crystal & symmetry & functional & result \\
\hline
Ba-Au-Al compound BaAu$_2$Al & P6$_3$/mmc & r²SCAN & Ba 5d partial density of states at the Fermi level per eV per Ba atom 0.47; Au 5d partial density of states at the Fermi level per eV per Au atom 0.074; Al 3p partial density of states at the Fermi level per eV per Al atom 0.60 \\
Sc4CoPd & C2/c & r²SCAN & Sc 3d partial density of states at the Fermi level per eV per Sc atom 0.84; Co 3d partial density of states at the Fermi level per eV per Co atom 0.26; Pd 4d partial density of states at the Fermi level per eV per Pd atom 0.14 \\
Mg6Sb5 & R-3c & r²SCAN+rVV10 & Sb 5s partial density of states at the Fermi level per eV per Sb atom 0.006; Sb 5p partial density of states at the Fermi level per eV per Sb atom 1.19 \\
sodium europium titanium oxide NaEu$_3$Ti$_4$O$_{12}$ & Pm & r²SCAN & Eu 5d partial density of states at the Fermi level per eV per Eu atom 0.026; Eu 4f partial density of states at the Fermi level per eV per Eu atom 4.39; Ti 3d partial density of states at the Fermi level per eV per Ti atom 0.10; O 2p partial density of states at the Fermi level per eV per O atom 0.031 \\